First-principles data

Formula  Case  Theory  Remark  Result
Si(100)(2×1)-Cl, one Cl atop each dimer atom  etch step (*Si)GeCl3 + HCl(g) → *SiH + GeCl4(g) (HCl breaking the last Ge-Si back bond; once the site has reacted with 2 Cl2; Ge in place of the reacting Si atom), A = 1.18 nm² per surface cell  r2SCAN+rVV10  not checked against measurements; includes the strain of a crowded layer  energy of adsorption before the reaction step (negative if bound) -0.23 eV; overall reaction energy, separated reactants to separated products -2.22 eV; reaction energy to the adsorbed products, referenced to the separated reactants, excluding desorption -2.51 eV; energy change on desorption of the gaseous product 0.28 eV
gaseous CH3C(CH2)NH2  10 Pa partial pressure, N2 buffer gas at 100 Pa  unimolecular rate theory on ωB97M-V//PBE0-D3(BJ)  this method missed its lab check on main-group rates; faster routes may be missing  upper-limit log10 k_tot (k_tot in s⁻¹), single-step unimolecular dissociation, all channels, 100 °C -35.7; upper-limit log10 k_tot (k_tot in s⁻¹), single-step unimolecular dissociation, all channels, 200 °C -24.6; upper-limit log10 k_tot (k_tot in s⁻¹), single-step unimolecular dissociation, all channels, 300 °C -17.4; upper-limit log10 k_tot (k_tot in s⁻¹), single-step unimolecular dissociation, all channels, 400 °C -12.3; temperature at which the upper bound on the total single-step unimolecular decomposition rate constant reaches 0.01 s⁻¹ 760 °C
intact O2 molecule in the interstitial space of amorphous In–Ga–Zn oxide (In/Ga/Zn = 4/2/3)  at a site beside a void where it rests at charge -1 as a superoxide ion, with O bonded to Zn at 2.10 Å, Zn at 2.17 Å, and O bonded to Zn at 2.05 Å, Zn at 2.48 Å, Fermi level at the conduction band minimum, against O2 gas  HSE06 (relaxed in HSE06)  a learned potential made the glass; not checked against measurements, and a related check on crystals missed; without dispersion; one site in one model  formation energy in charge state -2 0.40 eV
amorphous In-Ga-Zn oxide (In:Ga:Zn = 2:2:1)  O atom (bonded to 2 In and 1 Ga; 1.80 Å from the defect) at interstitial H (charge +1; as a hydroxyl; nearest metals Zn at 2.5 Å, Zn at 2.6 Å, Ga at 2.7 Å, In at 2.7 Å and In at 2.9 Å)  r2SCAN  not checked against measurements; a learned potential made the glass; without the cell's charged background, about 0.2 eV higher per unit of positive charge; with the core hole its sign may differ  ΔEB(O 1s, initial state) with respect to the pristine-film O average 0.07 eV; O 1s binding energy shift in the initial-state approximation, relative to the same atom without the defect 0.36 eV